DFT results

a-InGaZnO$_{4}$ cooled at a rate of 270 × 10¹² K/s, O atom (bonded to 1 In and 2 Ga; 3.03 Å from the defect) at interstitial H (charge +1; as a hydroxyl; nearest metals Zn at 2.4 Å, Zn at 2.6 Å, In at 2.7 Å, Ga at 3.0 Å and In at 3.0 Å) by HSE06 on r2SCAN geometries (remark: such values missed their lab check; a learned potential made the glass; includes a lasting rearrangement of the glass) -> ¹⁷O quadrupole coupling constant (C_Q) 5.42 MHz